RPBE//rev-vdW-DF2 run on reaction chd* → cyclo[CH2CHCHCHCHCH]* + H* on Ru(0001) precovered with 2.9 tmm per nm², 1.02 nm² cell, chd: 1,3-cyclohexadiene, tmm: trimethylenemethane (remark: the reactant is unbound in this method, so this means little) finished: transition-state energy relative to the adsorbed reactant = 3.34 eV
optB88-vdW//rev-vdW-DF2 run on N2H4* decomposition to 2 NH2* on the (321) surface of molybdenum already carrying 2.4 cyclopentadienyl (Cp) groups per square nanometer, supercell area of 1.67 nm² (remark: the same calculation in rev-vdW-DF2 missed its lab check on clean surfaces' barriers; the layer has a lower arrangement that the search missed) finished: transition-state energy relative to the adsorbed reactant = 0.32 eV
rev-vdW-DF2 run on CN* → C* + N* on Rh(100) (remark: this method missed its lab check) finished: transition-state energy relative to the adsorbed reactant = 1.65 eV
rev-vdW-DF2 run on bond scission in Ta(CH3O)4(NH)* to give Ta(CH3O)4* and NH* on the N-terminated ε-TaN(10-11) slab (remark: this method missed its lab check) finished: transition-state energy relative to the adsorbed reactant = 0.30 eV
optB88-vdW//rev-vdW-DF2 run on splitting of adsorbed SiHN(C(CH3)(NCH3))(CH3) into surface-bound SiH and N,N'-dimethylacetamidinate fragments on the CoSi2(110) face terminated by both cobalt and silicon, Me-amd: N,N'-dimethylacetamidinate (remark: the same calculation in rev-vdW-DF2 missed its lab check; the barrier may be too low, as DFT didn't follow the whole path; an earlier saddle may be higher) finished: transition-state energy relative to the adsorbed reactant = 0.46 eV
optB88-vdW//rev-vdW-DF2 run on reaction Si2H6* → 2 SiH3* on Co/Si-terminated CoSi(100) precovered with 13.7 Si per nm², supercell area of 1.17 nm² (remark: the same calculation in rev-vdW-DF2 missed its lab check on clean surfaces' barriers) finished: transition-state energy relative to the adsorbed reactant = 1.05 eV, ETS − E(separately adsorbed products) = 2.35 eV, TS energy vs. gas-phase reactant = 0.57 eV
r2SCAN+rVV10//rev-vdW-DF2 run on the reaction Al(CH3CH(CH2)CH3)(CH2CHCH2)* → Al(CH3CH(CH2)CH3)* + CH2CHCH2* on Al-terminated NiAl(100) (remark: the same calculation in rev-vdW-DF2 missed its lab check) finished: transition-state energy relative to the adsorbed reactant = 0.64 eV
r2SCAN+rVV10//rev-vdW-DF2 run on reaction CH2NC* → CH2* + CN* on Si/Ti-terminated C54-TiSi2(131) (axes a < b < c) (remark: the same calculation in rev-vdW-DF2 missed its lab check) finished: transition-state energy relative to the adsorbed reactant = 1.01 eV
r2SCAN+rVV10//rev-vdW-DF2 run on the reaction CH3OH* → CH3* + OH* on Ir(100) (remark: the same calculation in rev-vdW-DF2 missed its lab check) finished: transition-state energy relative to the adsorbed reactant = 1.53 eV, TS energy vs. gas-phase reactant = 0.60 eV
RPBE//rev-vdW-DF2 run on elementary step CH2C(CH)O* → CHC(CH)O* + H* at the Al/Ru-terminated (110) surface of RuAl finished: transition-state energy relative to the adsorbed reactant = 1.26 eV
rev-vdW-DF2 run on the reaction CH3CH2CH3* → CH3CHCH3* + H* on Ni/Si-terminated NiSi(010) (axes b < a < c) (remark: this method missed its lab check) finished: transition-state energy relative to the adsorbed reactant = 1.19 eV, TS energy vs. gas-phase reactant = 0.88 eV
rev-vdW-DF2 run on the reaction Cu(P(CH3)3)(Cp)* → Cu(P(CH3)3)* + (Cp)* on Al-terminated θ-CuAl2(001) precovered with 3.3 (Cp) per nm², 1.83 nm² cell (remark: this method missed its lab check on clean surfaces' barriers; the barrier may be far too high, as the path may not begin at the reactant's lowest pose; the surface itself rearranges; the layer rearranges into a higher form than its reference, and a lower one may exist; the search may have missed a lower arrangement of the layer) finished: transition-state energy relative to the adsorbed reactant = 0.49 eV